formula & space group & theory & remark & structural energy difference relative to the R3m form [meV/atom] \\
\hline
rock-salt GeC & Fm-3m & LAK & doubtful: it includes the strain energy of another functional's geometry & 1027 \\
r-boron monosulfide & R$\bar{3}$m & mBEEF & doubtful: it includes the strain energy of another functional's geometry & -5.11 \\
CuAu-ordered GaAlAs$_{2}$ & - & LDA & - & 1.43 \\
cubic germanium telluride & Fm$\bar{3}$m & LDA & doubtful: it includes the strain energy of another functional's geometry & 5.93 \\
SnHfO3 & R-3c & rSCAN & - & 104.2 \\